Calculations on the band of the Si-O stretch of OH bonded to Ru and Si (mixed with the bend of CH bonded to two C and Ru; one mode per cell) at the reacting site after the step O-H* + RuCp2 → O-Ru(C5H5)* + CpH on hydroxylated (101) face of α-cristobalite SiO<sub>2</sub> with 4.9 OH nm⁻² present as single silanols (cell area 1.6 nm²) with DFT (PBEsol) (remark: not checked against measurements; the product may have lower forms; rough, from few k-points) yield an infrared intensity (per cell, summed over both in-plane directions) of 92 km/mol.